{"compound": "LaNi", "space_group": "Cmcm", "method": "AM05", "volume per atom [Å³/atom]": 21.7}
{"compound": "zirconium sulfide (ZrS3)", "space_group": "P21/m", "method": "r2SCAN0", "computed Eg (direct) [eV]": 2.97, "experiment": "smallest direct gap 2.57 eV (ZrSe3 type, single crystal, E perpendicular to b, optical absorption)"}